First-principles data

We ran DFT-HSE06 on Y3Cu9ZnGa5 (space group C2/c) (far pair) and found that its near-Fermi-level density of states (DOS, window half-width ≈ 0.4 eV) is 0.389 states/eV per atom.
When TaW2Mo (space group Fm-3m, #225) is calculated with DFT-HSE06, the near-Fermi-level density of states (DOS, window half-width ≈ 0.4 eV) is 0.355 states/eV per atom.
We ran HSE12s on CuI3 (space group P-1) and found that its near-Fermi-level density of states (DOS, window half-width ≈ 0.4 eV) is 0.448 states/eV per atom.
When substitutional silicon on the rhodium site in CsCl-type RhIn (1 of 16 replaced) is calculated with SG4, the near-Fermi-level density of states (DOS, window half-width ≈ 0.4 eV) is 0.480 states/eV per atom.